According to B3LYP-D4/C-PCM with no outer waters, the aqueous [Hg(HSO$_4$)(H$_2$O)$_5$]⁺ ion (octahedral, singlet, ligand bound by 1 sulfuryl O, protonated at sulfuryl O; ligand, in any protonation state: sulfate) has a bond length from Hg to the ligand's sulfuryl O of 2.457 Å, a shortest bond length from Hg to water of 2.348 Å and a longest bond length from Hg to water of 2.545 Å.